We ran r2SCAN meta-GGA on tetragonal Cu₂AlBS₄ [I4̄, no. 82] and found that its shear modulus is 49.9 GPa, its Young's modulus is 129 GPa, its Poisson ratio is 0.29, its density is 3.77 g/cm³, its hydrostatic bulk modulus is 103 GPa and its universal anisotropy index is 0.59. When tetragonal SrCo₂Sb₂ [I4/mmm, no. 139] is calculated with r2SCAN meta-GGA, the resistivity times mean free path along worst axis is 19.2 ×10⁻¹⁶ Ω m² and the spin polarisation of current is 53 %. When triclinic Sr₂Zn(SeO₃)₃ [P1̄, no. 2] is calculated with r2SCAN shifted to the HSE06 gap, the onset of direct absorption at 1 per μm is 5.51 eV, the calculated onset above band gap is 0.07 eV, the onset of direct absorption at 10 per μm is 5.96 eV, the direct absorption at 589 nm is 0.00 per μm and the efficiency of an ideal solar cell 0.5 μm thick by direct absorption is 0.0 %. In the lab, CrAl4 (ε) shows a formation enthalpy of -85.9 kJ/mol. When tetragonal CrAl₄ [I4/m, no. 87] is calculated with r2SCAN meta-GGA, the energy of formation is -0.1 eV/atom. We ran r2SCAN meta-GGA on tetragonal LiYPtGe₂ [I4̄m2, no. 119] and found that its wavelength (dip in reflectance) is 630 nm and its reflectance (dip in reflectance) is 42 %. When orthorhombic Y₂MgCu [Cmcm, no. 63] is calculated with r2SCAN meta-GGA, the field gradient Vzz (Y) is -1.87 ×10²¹ V/m², the field gradient's asymmetry (Y) is 0.19, the field gradient Vzz (Mg) is -0.15 ×10²¹ V/m², the field gradient's asymmetry (Mg) is 0.15, the quadrupole coupling size (Mg) is 0.719 MHz and the highest NQR line (Mg) is 0.215 MHz. When orthorhombic Nb₈Ge [Fmmm, no. 69] is calculated with r2SCAN meta-GGA, the interband ε2 (0.5 eV) is 159, the interband ε2 (0.75 eV) is 102, the interband ε2 (1 eV) is 77, the interband ε2 (1.25 eV) is 52, the interband ε2 (1.5 eV) is 39 and the interband ε2 (2 eV) is 24. We ran r2SCAN+U on rhombohedral Mn₂Fe₃Nb(PO₄)₆ [R3, no. 146] and found that its calculated band gap is 2.4 eV.